crystal  space group  system  theory  remark  result  experiment
BaMg2As2 (barium magnesium arsenide)  I4/mmm, #139  -  r2SCAN  -  volume per atom 25.8 Å³ per atom  -
Ru2PdPtO8 (ruthenium palladium platinum oxide)  Immm, #71  -  MS0  -  volume per atom 10.7 Å³ per atom  -
AgHg2InTe4  I-42m  -  PET-OMat-S+D3(BJ) (machine-learned potential)  -  E_f -0.14 eV atom⁻¹  -
ZnSiP2  Pna2_1, #33  -  r²SCAN+D3(BJ)  -  calculated smallest direct gap 1.764 eV  ZnSiP2 (I-42d): smallest direct gap 2.96 eV (300 K, electroreflectance)
BaMg2H6 (barium magnesium hydride)  P4/mmm, #123  -  PBE0  -  wavenumber of the lowest-lying optical phonon at the Brillouin zone centre (negative if imaginary) 152.6 cm^-1  -
YIrCoSi2  I-4m2  -  optB88-vdW  -  volume per atom 15.9 Å³ per atom  -
ZnCAs2  R-3m  -  r2SCAN  -  E_f 0.75 eV atom⁻¹  -
TiMoAl  P63/mmc  on the lattice of TiNbAl  HSE06  -  mean density of states in a window of roughly ±0.2 eV centred on EF 0.411 states/eV per atom  -
SnGeSe4  C2/m, #12  (100) plane strained biaxially by +1.5%  r²SCAN+D3(BJ)  -  wavenumber of the lowest-lying optical phonon at the Brillouin zone centre (negative if imaginary) 69.14 cm^-1  -
Ta-Rh compound Ta5Rh  P4/mmm, #123  (001) plane strained biaxially by +2%  WC  -  volume per atom 17.3 Å³ per atom  -
scheelite-type CaMoO4  I41/a  -  r²SCAN+D3(BJ)-ATM  -  E_f -2.78 eV atom⁻¹  formation enthalpy -1541.4 kJ/mol (single crystal, 298 K)
Pt2SeS  Fmmm, #69  -  HSE06  -  volume per atom 20.1 Å³ per atom  -
InAl3P2Sb2  R3m, #160  (0001) plane strained biaxially by +1.5%  r2SCAN  without LO-TO splitting  maximum zone-center phonon frequency (no LO-TO splitting) 430 cm^-1  -
Sr2FeTaO6 (strontium iron tantalum oxide)  Fm-3m, #225  -  LAK  not the ground state; doubtful: it includes the strain energy of another functional's geometry  E_f -3.03 eV atom⁻¹  -
AgAlO2  P63/mmc  -0.75% biaxial strain in the (11-20) plane  r2SCAN  -  E(ε) − E(0) 1.735 meV atom⁻¹; half-trace of the in-plane stress tensor (compression negative) -3.418 GPa  -
Ti-Pt-Pd compound Ti4PtPd  P4/mmm, #123  -  r2SCAN  without LO-TO splitting  maximum zone-center phonon frequency (no LO-TO splitting) 323 cm^-1  -